## Hf$_5$CN$_4$ (No. 166), temperature: 1600
PET-MAD results
max(α$_a$, α$_b$, α$_c$) − min(α$_a$, α$_b$, α$_c$) for 300–1600 K (MD, universal ML potential): 0.4 ppm/K

## Pt$_2$Ga$_2$Al (No. 164), temperature: 1600
PET-MAD results
max(α$_a$, α$_b$, α$_c$) − min(α$_a$, α$_b$, α$_c$) for 300–1600 K (MD, universal ML potential): 1.2 ppm/K

## Ta$_3$Ga$_2$N (No. 213), temperature: 1600
PET-MAD results
max(α$_a$, α$_b$, α$_c$) − min(α$_a$, α$_b$, α$_c$) for 300–1600 K (MD, universal ML potential): 0.0 ppm/K

## Sc$_2$Fe$_3$Si (No. 194), temperature: 1600
PET-OMat results
max(α$_a$, α$_b$, α$_c$) − min(α$_a$, α$_b$, α$_c$) for 300–1600 K (MD, universal ML potential): 2.5 ppm/K

## gadolinium orthogallate (No. 62), temperature: 1600
PET-OMat results
max(α$_a$, α$_b$, α$_c$) − min(α$_a$, α$_b$, α$_c$) for 300–1600 K (MD, universal ML potential): 7.1 ppm/K

## SrRh2B2 (Fddd), temperature: 1600
PET-MAD results
max(α$_a$, α$_b$, α$_c$) − min(α$_a$, α$_b$, α$_c$) for 300–1600 K (MD, universal ML potential): 9.4 ppm/K

## HfTi$_2$N$_4$ (No. 63), temperature: 1600
PET-MAD results
max(α$_a$, α$_b$, α$_c$) − min(α$_a$, α$_b$, α$_c$) for 300–1600 K (MD, universal ML potential): 5.4 ppm/K

## Ta$_2$V$_2$C$_3$ (No. 12), temperature: 1600
PET-MAD results
max(α$_a$, α$_b$, α$_c$) − min(α$_a$, α$_b$, α$_c$) for 300–1600 K (MD, universal ML potential): 3.5 ppm/K

## ZrNb$_5$C$_4$ (No. 12), temperature: 1600
PET-MAD results
max(α$_a$, α$_b$, α$_c$) − min(α$_a$, α$_b$, α$_c$) for 300–1600 K (MD, universal ML potential): 5.0 ppm/K

## Ru$_7$B$_3$ (No. 186), temperature: 1600
PET-MAD results
max(α$_a$, α$_b$, α$_c$) − min(α$_a$, α$_b$, α$_c$) for 300–1600 K (MD, universal ML potential): 2.3 ppm/K